compound  space group  case  theory  remark  result
V3Mo3Ni2  R32, rhombohedral  -  PET-OMat-S (machine-learned potential)  -  lowest optical phonon at the zone centre (negative if imaginary) 134.3 cm⁻¹
wurtzite boron phosphide  P6_3mc, hexagonal  -  PBEsol  -  lowest optical phonon at the zone centre (negative if imaginary) 209.6 cm⁻¹
Ba2IrH5  I4mm, tetragonal  -  r2SCAN  -  lowest optical phonon at the zone centre (negative if imaginary) 88.23 cm⁻¹
Hf2Rh6C  Fm-3m, cubic  -  PBEsol  -  lowest optical phonon at the zone centre (negative if imaginary) 97.72 cm⁻¹; electron-phonon coupling constant λ 0.258; electrons' mean free path at 300 K 6.663 nm
BeAl2Te4  I-4  -  PET-OMat-S (machine-learned potential)  -  lowest optical phonon at the zone centre (negative if imaginary) 70.54 cm⁻¹; mean lattice thermal conductivity at 300 K 7.968 W/(m K); lattice thermal conductivity across the c axis at 300 K 8.100 W/(m K); lattice thermal conductivity along the c axis at 300 K 7.702 W/(m K); mean lattice thermal conductivity at 300 K with a single isotope of each element 8.563 W/(m K)
Ti2MoPd  P4/mmm, tetragonal  -  MACE-MPA-0 (machine-learned potential)  -  lowest optical phonon at the zone centre (negative if imaginary) 123.6 cm⁻¹
In2CO  R-3m, rhombohedral  -  PBEsol  -  lowest optical phonon at the zone centre (negative if imaginary) 47.81 cm⁻¹
ordered Ta0.5Nb0.5SiC2  P3m1, trigonal  -4.5% biaxial strain parallel to (10-10)  PET-OMat-S (machine-learned potential)  -  lowest optical phonon at the zone centre (negative if imaginary) 45.58 cm⁻¹
ordered MgScMo0.5W0.5O4  C2/m, monoclinic  uniaxial strain ∥ [010]: +1.5%  r2SCAN  not the ground state  lowest optical phonon at the zone centre (negative if imaginary) -267.3 cm⁻¹
silver tetrachloroaurate  C2/c, monoclinic  +2% biaxial strain parallel to (001)  HSE06+D3(BJ)  -  lowest optical phonon at the zone centre (negative if imaginary) 26.55 cm⁻¹
Ba2SrO3  Cmcm  at 6 GPa  r2SCAN  -  lowest optical phonon at the zone centre (negative if imaginary) 97.95 cm⁻¹; mean electronic relative permittivity 4.143; long-wavelength refractive index (mean over directions) 2.035
Cd2Sc3InO8  R-3m, rhombohedral  -3.6% biaxial strain parallel to (0001)  r2SCAN  -  lowest optical phonon at the zone centre (negative if imaginary) 90.74 cm⁻¹; mean electronic relative permittivity 4.210; long-wavelength refractive index (mean over directions) 2.052; birefringence (extraordinary less ordinary index) 0.071